Simulation summary

| Crystal | Space group | Case | Theory | Remark | Surface energy [J/m²] |
|---|---|---|---|---|---|
| BaSi3O4 | P-62c | (10-12) surface | r²SCAN | perhaps lowered by a distortion | 0.10 |
| SrZrTe3 | Pnma | (101) surface | r2SCAN+rVV10 | - | 0.41 |
| monoclinic Be$_{2}$Ge$_{2}$As$_{3}$P (11$\bar{1}$) | No. 5 | - | r²SCAN | - | 0.96 |
| hexagonal AlZr$_{4}$N$_{2}$ (10$\bar{1}$0) | No. 194 | - | r²SCAN | - | 1.68 |
| BeGeSb2 | I-42d | (211) surface | r²SCAN | - | 0.73 |
| tetragonal Pt$_{2}$CaGe$_{2}$ (101) | No. 129 | - | r²SCAN | - | 0.94 |
| cubic Rh$_{2}$Zr$_{4}$N (111) | No. 227 | - | PBEsol | - | 2.13 |
| Mg2HgZnSe4 | I-42m | (102) surface | r²SCAN | - | 0.42 |
| AlZr$_{2}$C MAX phase (0001) | - | - | PBEsol | - | 1.85 |
| orthorhombic Bi$_{2}$Sc$_{3}$Se (102) | No. 70 | - | r2SCAN+rVV10 | - | 0.74 |
| hexagonal Ga$_{2}$Zn$_{2}$O$_{5}$ (11$\bar{2}$0) | No. 194 | - | r²SCAN | - | 1.05 |
| cubic Rh$_{3}$Mg (111) | No. 221 | - | r²SCAN | - | 1.71 |
| rhombohedral Ca$_{6}$N$_{2}$Te$_{3}$ (12$\bar{3}$2) | No. 167 | - | r2SCAN+rVV10 | - | 0.85 |
| orthorhombic Bi$_{4}$Pt$_{4}$Ba$_{3}$ (013) | No. 71 | - | r²SCAN | - | 0.62 |
| orthorhombic InZr$_{4}$N$_{2}$ (023) | No. 63 | - | r²SCAN | - | 1.68 |
| orthorhombic TiS$_{5}$ (010) | No. 63 | - | r2SCAN+D4 | - | 0.13 |
| cubic BeHg$_{3}$Te$_{4}$ (331) | No. 215 | - | r2SCAN+rVV10 | - | 0.38 |
| Ti2MoIr | Fm-3m | (311) surface | r2SCAN+rVV10 | - | 3.03 |
| Zn7Mg40PbN32 | Imm2, #44 | (010) surface plane | r²SCAN | - | 0.99 |
| triclinic Bi$_{6}$Y$_{17}$SbO$_{36}$ (010) | No. 1 | - | r²SCAN | - | 0.86 |
| monoclinic Pt$_{7}$Rh$_{16}$Sc (021) | No. 8 | - | r²SCAN | - | 2.38 |
| triclinic BiAg$_{2}$KS$_{3}$ (010) | No. 2 | - | r2SCAN+rVV10 | - | 0.36 |
| monoclinic NiFeAs$_{4}$ (100) | No. 14 | - | r²SCAN | - | 0.87 |
| beta-Co$_{2}$SiO$_{4}$ (100) | - | - | r²SCAN | - | 1.30 |
| monoclinic BiCsSiS$_{4}$ (110) | No. 14 | - | r2SCAN+rVV10 | perhaps lowered by a distortion | 0.26 |
| cubic AlHfCo$_{2}$ (331) | No. 225 | - | r²SCAN | - | 2.61 |
| triclinic AuCa$_{35}$N$_{12}$Te$_{18}$ (1$\bar{2}$0) | No. 1 | - | r2SCAN+rVV10 | may be polar | 0.73 |
| Ba5Sc6O14 | Cmc21 | (111) surface | r²SCAN | - | 0.83 |
| monoclinic In$_{5}$As$_{3}$Se$_{3}$ (010) | No. 8 | - | r2SCAN+rVV10 | - | 0.63 |
| tetragonal Cd$_{2}$SeS (110) | No. 122 | - | r²SCAN | - | 0.41 |
| orthorhombic Rh$_{4}$La$_{3}$Ge$_{4}$ (107) | No. 71 | - | r²SCAN | - | 1.13 |
| BiGa31O48 | P1 | (101) surface | r²SCAN | - | 1.10 |